With DFT (r2SCAN), we obtain for Co4AuSe8 (space group F-43m) an incompressibility of 73 GPa. With DFT (r2SCAN), we obtain for Li₂PaIrO₆ (space group R3̄) a net magnetization of 0.00 Bohr magnetons per atom. Calculations on TiIr₂ (space group C2/m) with DFT (r2SCAN) yield a Ti 3d PDOS at EF (states/eV/Ti atom) of 0.39 and an Ir 5d PDOS at EF (states/eV/Ir atom) of 0.39. With DFT (r2SCAN), we obtain for La₄Au₃Zn (space group Pmm2) a shortest Au–Zn bond length of 3.00 Å, a minimum Au–Au interatomic distance of 3.11 Å, a shortest La–Au bond length of 3.17 Å and a shortest La–Zn bond length of 3.19 Å.